Simulation summary

| formula | symmetry | case | functional | remark | result |
|---|---|---|---|---|---|
| half-Heusler TiPdGe | - | - | DFT (LDA) | - | hole mass (harmonic mean over directions) 0.843 m_e |
| orthorhombic Ta$_3$B$_4$ | #71 | +3% shear deformation between [100] and [001] | DFT-r2SCAN | - | mean distance to the nearest neighbour 2.054 Å; shortest distance from B to its first shell of neighbours 1.799 Å; longest distance from B to its first shell of neighbours 1.876 Å |
| Mn2Ga5 | P4/mbm | - | PBEsol+DMFT | - | largest lasting moment of a d shell in the paramagnet 2.214 μB; largest instantaneous moment of a d shell 2.782 μB |
| trigonal HfZrSi$_2$C$_4$ | #156 | - | DFT (LDA) | doubtful | electron effective mass 0.66 electron masses |
| SnPtS3Se | Pm | - | r²SCAN+rVV10 | - | lattice constant a 5.665 Å; lattice constant b 3.659 Å; lattice constant c 6.297 Å; density 6.220 g/cm³; mean distance to the nearest neighbour 2.442 Å; β of the conventional cell 90.14 ° |
| orthorhombic Cs$_2$UO$_4$ | #65 | +1% [100] uniaxial strain | SG4 | - | volume 26.5 Å³ per atom |
| tetragonal CaNiO$_2$ | #123 | 8 GPa | DFT (LDA) | - | calculated band gap 0.00 eV |
| C20H10N2 | P-1 | at 4 GPa | TASK | - | electron effective mass 2.12 electron masses |
| cubic TiAg$_2$Al | #225 | - | SOGGA | - | elastic constant C44 87.41 GPa; Poisson's ratio (Hill average) 0.379 |
| tetragonal Sc$_3$Co$_2$Zn | #123 | ferromagnetic order | DFT-r2SCAN | - | density of states within about 0.4 eV of the Fermi level 0.508 states/eV per atom; spin polarisation near the Fermi level 17.43 %; largest spin moment on one atom 1.254 μB |
| cubic NiAlPb | #216 | - | WC | - | elastic constant C44 31.28 GPa; Poisson's ratio (Hill average) 0.328; longitudinal speed of sound in a polycrystal 4.032 km/s; transverse speed of sound in a polycrystal 2.041 km/s; elastic Debye temperature 257.5 K |
| Al3Pd2Y | P6/mmm | cell parameters taken from UPd2Al3 | DFT-PBEsol | - | calculated band gap 0.00 eV |
| monoclinic C$_{26}$H$_{16}$O$_2$ | #13 | - | SevenNet-0+D3(BJ) (machine-learned potential) | - | formation energy -0.09 eV per atom |
| trigonal SrCd$_2$As$_2$ | #164 | +0.8% [0001] uniaxial strain | DFT-PBEsol | - | volume 25.2 Å³ per atom |
| orthorhombic Ca$_2$MgRh$_2$ | #71 | - | DFT-r2SCAN | - | volume 21.3 Å³ per atom |
| tetragonal MgMnPt$_2$N | #123 | - | DFT (LDA) | not the ground state; doubtful: it includes the strain energy of another functional's geometry | formation energy -0.15 eV per atom |
| monoclinic HgSnAs | #5 | - | N12-SX | - | calculated band gap 0.00 eV |
| monoclinic In$_2$F$_3$ | #12 | (001) plane strained biaxially by +1.5% | vdW-DF | - | calculated smallest direct gap 2.198 eV |
| Ti4CoPd | P4/mmm | - | DFT-PBEsol | - | magnetic moment 0.06 μB per atom |
| orthorhombic In$_3$Al$_2$P$_3$Sb$_2$ | #44 | cell parameters taken from In$_3$Al$_2$As$_3$Sb$_2$ | DFT-r2SCAN | - | onset of strong absorption (10 per μm) 2.027 eV; reflectance at 589 nm 35.87 %; refractive index at 589 nm 3.908; extinction coefficient at 589 nm 0.536; refractive index at 193 nm 1.112; extinction coefficient at 193 nm 2.287 |
| tetragonal Pt$_4$GeSi | #123 | - | SCAN | - | volume 15.5 Å³ per atom |
| CoNiFeCu | Pmm2 | -1.5% biaxial strain in the (001) plane | CHGNet 0.3.0 (machine-learned potential) | - | volume 11.1 Å³ per atom |
| monoclinic SiO$_2$ | #12 | - | DFT-r2SCAN | - | mean distance from the Si site to its 6 nearest neighbours 1.781 Å |
| hexagonal KSnBi | #186 | - | DFT (LDA) | - | calculated band gap 0.00 eV |